First-principles data

[r2SCAN+rVV10] strontium- and germanium-codoped wurtzite GaN, with 8.33% and 8.33% of cation sites occupied, respectively, stress-free, single Ga40Sr4Ge4N48 special quasirandom structure, collective polarization reversal through the hexagonal-BN-like intermediate (remark: not checked against measurements): ferroelectric switching barrier = 455.2 meV per formula unit, energy of the switched state referenced to the as-built state, dopants staying on the same sites = 3.2 meV per formula unit, ½ΔP on switching, c-axis component = 129.7 μC cm⁻²
[PBEsol] wurtzite Al0.75Sc0.25N with Zr on 6.25% of the cation sites and compensating vacancies on 2.08% of the cation sites, (0001) film at 0% biaxial strain, one quasi-random Al32Sc12Zr3N48 cell, uniform polarization reversal through the layered hexagonal structure (remark: not checked against measurements): ferroelectric switching barrier = 160.1 meV per formula unit, energy of the switched state referenced to the as-built state, dopants staying on the same sites = 8.6 meV per formula unit, ½ΔP on switching, c-axis component = 99.1 μC cm⁻²